[HSE06 on r2SCAN geometries] amorphous InGaZnO4 of low density (4.75 g/cm³), In atom (bonded to 5 O; 3.06 Å from the defect) at interstitial H (charge -1; as H on metal; nearest metals In at 1.8 Å, Ga at 2.8 Å, In at 3.1 Å, In at 3.1 Å and Zn at 3.2 Å) (remark: such values missed their lab check, which had only other elements; a learned potential made the glass; usually not the lowest form at this charge): indium-115 quadrupolar coupling C_Q = -285 MHz
[r2SCAN+rVV10] O2 bound to hydroxylated monoclinic ZrO2(-111), areal density of bridging OH 4.5/nm², molecular adsorption, coverage 0.75 nm⁻²: deformation energy of the substrate = 0.01 eV, ΔE_def of the adsorbate = 0.00 eV, interaction energy of the deformed adsorbate and surface = -0.27 eV, E_ads,nl (nonlocal dispersion part of the adsorption energy) = -0.13 eV, change in zero-point energy upon adsorption = 0.02 eV, highest harmonic wavenumber of the adsorbate = 1602 cm^-1
[r2SCAN] V_O + 2 H near the a-SiO2/a-InGaZnO4 interface, at a depth of 0.3 Å in amorphous SiO2 from interface 1 (remark: one site in one model; one charge is only metastable; the same calculation in HSE06 missed its lab check): thermodynamic charge-state transition energy (+2/+1) measured from the valence band top of amorphous InGaZnO4 = 4.78 eV, thermodynamic charge-state transition energy (+2/0) measured from the valence band top of amorphous InGaZnO4 = 2.45 eV
[scalar-relativistic PBE0] isolated neutral Be–In atom pair, lowest-energy state found, zero impact parameter, as a function of c.m. collision energy (remark: not checked against measurements): minimum approach distance at an energy of 1000 eV = 0.3658 Å, minimum approach distance at an energy of 3000 eV = 0.2279 Å
[ωB97M-V/SMD//B3LYP-D4] aqueous cleavage of the Si-O bond of Si(CH3)2(CH2OC(O)(C(CH3)(=CH2)))-OCH2CH3 by acid hydrolysis with H3O⁺, 3 added explicit waters, c(etchant) = 1 mol/L, along the associative path (remark: this method missed its lab check): ΔG(separated reactants → reactant complex) at 25 °C = 20.4 kJ mol⁻¹, Gibbs energy of activation for TS1 measured from the separated reactants (Si-O formation and H transfer, 25 °C) = 63.5 kJ mol⁻¹, Gibbs free energy change for forming the intermediate adduct from the separated reactants at 25 °C = 50.4 kJ mol⁻¹, ΔG‡ of the second TS (Si–O scission with H transfer, 25 °C) measured from the separated reactants = 64.2 kJ mol⁻¹, Gibbs free energy of the product complex relative to the separated reactants at 25 °C = 18.3 kJ mol⁻¹
[r2SCAN] TiAl3 [I4/mmm], Sn on Ti's site: q_Bader(Sn) = -0.94 e, μ(Sn) = 0.0 μ_B, relaxation volume = 11.9 Å3, minimum Sn-Al distance = 2.81 Å
[PBEsol] Si(110) covered with hydrogen except at the reacting site, band of the bend of SiH bonded to Si (mixed with the bend of SiH bonded to three Si; one mode per cell) at the reacting site after the step SiH3* → SiH* + H2(g) (at two bonded surface atoms (Si-SiH3 and Si-H)), 1.3 nm² supercell (remark: not checked against measurements; the product may have lower forms; rough, from few k-points): infrared band strength per cell, summed over the two in-plane axes = 170 km/mol
[HSE06] OH on Se's site in free-standing monolayer 2H-MoSe2 (remark: such values missed their lab check): (+1/0) CTL above the VBM = 1.25 eV, (+1/0) CTL below the CBM = 0.73 eV, Fermi-level position of the +1/0 charge-state transition, with the vacuum level as zero = -4.47 eV
[r2SCAN+rVV10] α-Al2O3 (0001), clean surface, top Al atom (originally bonded to 3 O), surface unit cell of 1.37 nm²: net Bader charge on the Al atom = 2.55 e, shortest aluminum–surface bond length = 1.69 Å
[rev-vdW-DF2] dissociation of adsorbed HCOOH into adsorbed HCOO and H on Mo(111) (remark: not checked against measurements): reaction energy relative to isolated adsorbed species, without coadsorbate interactions = -1.06 eV
[HSE06-D3(BJ)//r2SCAN+rVV10] LiF(100) slab, reaction Li(C2H5)* → Li vacancy + Li(C2H5)(g) at a top Li atom (originally bonded to 5 F), surface unit cell of 1.18 nm² (remark: not checked against measurements): desorption energy (E_des) of the etch product = 3.35 eV
[r2SCAN+rVV10 on rev-vdW-DF2 geometries] clean W(110) single-crystal surface, ordered monolayer of the carboxylic acid C3H6O2 (R-COOH → RCOO* + ½ H2, R = ethyl) (remark: this kind of calculation missed its lab check; at one density or more, a carboxylate has bent over, and binds through its carbon too): optimal packing density among 3.54, 4.04 and 4.72 (lowest energy per molecule) = 4.72 molecules/nm²